amorphous InGaZnO_x (In/Ga/Zn molar ratio 2/2/1), In atom (with a share of the trapped electrons; neighbours O at 2.19, 2.28, 2.39 and 2.47 Å; nearest metal In at 2.80 Å; 2.52 Å from the defect) at interstitial H (charge -1; as a hydroxyl; nearest metals Zn at 2.2 Å, In at 2.5 Å, In at 2.6 Å, Ga at 2.7 Å and Zn at 2.7 Å)
functional: HSE06 on r2SCAN geometries
remark: such values missed their lab check, which had only other elements; a learned potential made the glass; metals trap two of the electrons, and in HSE06 such forms are almost never as stable as charge +1; includes a lasting rearrangement of the glass; the sign means little, as η is near 1
quadrupole coupling constant C_Q of ¹¹⁵In: 293 MHz
electric field gradient asymmetry parameter: 0.91

gold (Fm-3m)
functional: RPBE on rescaled r2SCAN geometries
remark: not checked against measurements
bulk ballistic conductance per unit area along [100] at 300 K: 0.839 ×10¹⁵ S/m²

gaseous MnH(CO)3, name: tricarbonylhydridomanganese
functional: binary-encounter-Bethe (BEB) theory on Hartree-Fock orbitals with an ωB97M-V threshold
remark: not checked against measurements; Hartree-Fock's electronic state may differ from DFT's; a ground state's spin is unsure
maximum total ionisation cross section by electron impact: 11.1 Å²
position of the maximum in the electron ionisation cross-section: 96 eV

InP (F-43m) with Te replacing 1.56% of the P atoms (3.1×10²⁰ cm⁻³), ordered neutral dopants, r2SCAN+rVV10 lattice parameters of the pristine host, spin-orbit coupling neglected
functional: TASK on r2SCAN geometries
remark: the same calculation in HSE06 missed its lab check
calculated host band gap change from the same number of free electrons alone (jellium countercharge, no dopant atoms): -0.012 eV

van der Waals stack of 8 MoS2 monolayers in AbA BcB CaC AbA BcB CaC AbA BcB registry, atomic planes listed from the bottom, A/B/C for anions and a/b/c for cations
functional: LDA
remark: not checked against measurements; the LDA lacks long-range dispersion
interlayer binding energy E_b per interface: 12.54 meV Å⁻²

theta-TaN (P-6m2), Mg on Ta's site next to a vacancy of Ta, in the lowest form on its migration path
functional: RPBE
remark: not checked against measurements
relaxation volume: -3.7 Å^3
on-site magnetic moment of the solute: 0.0 μ_B
total magnetization change on defect formation: 0.0 μ_B

amorphous Al2O3 surface bearing 7.2 OH groups per nm², reaction C11H19O2* + H* → Hthd at a full inhibitor layer of 2,2,6,6-tetramethyl-3,5-heptanedione (enol) (bound by Hthd + OH* → C11H19O2* + H2O; 1.8 per nm²), simulation cell cross-section 1.11 nm²
functional: transition-state theory on ωB97M-V//r2SCAN+rVV10
remark: r2SCAN+rVV10 missed its lab check on layers' densities and losses; crowded by its periodic images; one patch of a glass that a learned potential made; the slab has a lower form
log10 of the site-normalized net reaction rate in s⁻¹ at 150 °C, with competing channels neglected: -16.2
log10 of the site-normalized net reaction rate in s⁻¹ at 250 °C, with competing channels neglected: -9.5
log10 of the site-normalized net reaction rate in s⁻¹ at 350 °C, with competing channels neglected: -5.0
log10 of the site-normalized net reaction rate in s⁻¹ at 450 °C, with competing channels neglected: -1.8

gas-phase reaction AlHF2 → AlF + HF
functional: r2SCAN-D4//PBE0-D3(BJ)
remark: the same calculation in ωB97M-V missed its lab check on main-group barriers
ΔH‡_298 (single step): 297.5 kJ mol⁻¹